## a-In–Ga–Zn–O with cation ratio In:Ga:Zn = 3:2:1, O atom (neighbours Ga at 1.90 Å (which has 5 O), Zn at 1.97 Å (4 O), In at 2.19 Å (6 O), In at 2.23 Å (6 O)), quenched structure 8, no defects
HSE06 ΔSCF on r²SCAN geometries results
remark: not checked against measurements; a learned potential made the glass
ΔEB(O 1s) with respect to the pristine-film O average: 0.36 eV

## an interstitial O2 molecule in amorphous Ga-Zn oxide (Ga:Zn = 1:1)
r²SCAN results
remark: a learned potential made the glass; not checked against measurements, and a related check on crystals missed
void-adjacent-site standard deviation of the effective U: 0.47 eV